[PBEsol] ScAlSb2 (space group R3m), Zr substituting for Sc, 1 in 7 (remark: doubtful): net spin moment of the cell = 0.238 μB, largest spin moment on one atom = 0.087 μB
[WC] ordered MgSe0.4Te0.6 (space group C2/m, #12), manganese at the magnesium position (Mn_{Mg}) (site 3 of 3), 1 in every 15 substituted: net spin moment of the cell = 5 μB, largest spin moment on one atom = 4.554 μB
[RPBE] C6HfSi3Ti2 (space group P31m, #157), boron at the carbon position (B_{C}) (next to 3 Si and 1 Ti), 16.7% B substitution (remark: doubtful: the moment doesn't fit the electron count, so bands are partly filled on this k-mesh): net spin moment of the cell = 0.570 μB, largest spin moment on one atom = 0.123 μB
[PBEsol] O3W (space group Pm-3m, #221), neutral tungsten self-interstitial (W_{i}), cell size N_atoms = 32 (remark: doubtful: the moment doesn't fit the electron count, so bands are partly filled on this k-mesh): net spin moment of the cell = 3.027 μB, largest spin moment on one atom = 1.737 μB